Simulation summary

When SrRhNiBiSb (P4/nmm) is calculated with LDA (VWN), the mean density of states in a window of roughly ±0.2 eV centred on E_F is 0.708 states/eV per atom.
When dimorphite (As4S3) (Pnma) is calculated with N12, the directional harmonic mean hole mass ⟨1/m_h*⟩⁻¹ is 1.785 mₑ.